| compound | symmetry | case | method | result | expt. |
|---|---|---|---|---|---|
| 1T-NiTe2 | P-3m1 | - | rev-vdW-DF2 | E_f -0.24 eV/atom | formation enthalpy = -21 kcal/mol (298 K) |
| tetragonal V5Al4 | I4/mmm | - | DFT-r2SCAN | E_f -0.21 eV/atom | - |
| cubic ordered In0.75Ga0.25Sb | P-43m | S_i | the study of a defect (r2SCAN+rVV10, against HSE06's band edges) | defect formation enthalpy at mid-gap E_F under the growth conditions most favourable to the defect 1.76 eV; midgap interstitial formation energy E_form relative to the elemental phase 0.63 eV | - |
| cubic KTaO3 | Pm-3m | - | GLLB-SC | calculated minimum direct gap minus fundamental gap from GLLB-SC 0.54 eV | - |